Calculated properties

Compound  Symmetry  System  Method  Result
YbOCl  R-3m  at 600 K  r²SCAN+rVV10  phonon frequency at which cumulative κ_lat reaches 50% of the total 64 cm⁻¹; phonon frequency at which cumulative κ_lat reaches 90% of the total 131 cm⁻¹
rhombohedral C₂F₆MgO₆S₂  No. 148  -  r²SCAN+rVV10 and r²SCAN  dominant Raman mode frequency 768 cm⁻¹; area % of the strongest Raman peak 15; Raman scattering efficiency S of the strongest mode 22 ×10⁻⁹ per cm per sr; spectrally integrated Raman efficiency (all bands) 150 ×10⁻⁹ per cm per sr; average electronic contribution to the dielectric constant 2.11